Calculated properties

Calculations on AgNi₂In [No. 216] with PBEsol yield a lowest optical phonon at the zone centre (negative if imaginary) of 137.1 cm⁻¹.
With PBEsol, we obtain for B3 zinc monoxide a calculated smallest direct gap of 0.579 eV. When ZnO (F-43m) is measured, the band gap is 3.27 eV (zinc blende).
With PBEsol, we obtain for CsMn₂P₂ [No. 139] a net moment of 0.71 μB per atom.
With PW91, we obtain for La₄Mn₃FeSi₄ [No. 25] a density of states within about 0.4 eV of the Fermi level of 0.907 states/eV per atom, a spin polarisation near the Fermi level of -35.12 % and a largest spin moment on one atom of 1.903 μB.
Calculations on BaTiO3 [Amm2] (+3% uniaxial strain along [010], other dimensions held) with SevenNet-0 (machine-learned potential) yield an energy relative to the unstrained cell of 6.479 meV/atom and a uniaxial stress, positive in tension of 4.869 GPa.
With MACE-MPA-0+D3(BJ) (machine-learned potential), we obtain for In₅Ga₃Te₈ [No. 156] a volume of 32.8 Å³ per atom.
Calculations on K₄Cd₂CS₂ [No. 123] (at 1.5 GPa) with revPBE yield a density of states within about 0.2 eV of the Fermi level of 0.506 states/eV per atom.
Calculations on Sb₂WO₆ [No. 41] (-2% (010) biaxial strain) with r2SCAN (remark: doubtful) yield a mean electron mass of 0.91 electron masses.
With PBEsol, we obtain for Mn₂ZnTe₃ [No. 164] (under uniaxial strain of -0.5% in the [0001] direction) a volume of 21.8 Å³ per atom.
Calculations on MnNi₂Sb [No. 123] (ordering with P4/mmm symmetry, 33% of pairs unlike) with PBEsol yield a density of states within about 0.4 eV of the Fermi level of 0.620 states/eV per atom, a spin polarisation near the Fermi level of 4.00 % and a largest spin moment on one atom of 3.233 μB.
Calculations on La2LuAlO6 [C2/m] with PET-OMat-S (machine-learned potential) yield a volume of 12.9 Å³ per atom.
Calculations on GaAlAsSb [No. 160] (under uniaxial strain of +2% in the [0001] direction) with PBEsol yield a volume of 26.0 Å³ per atom.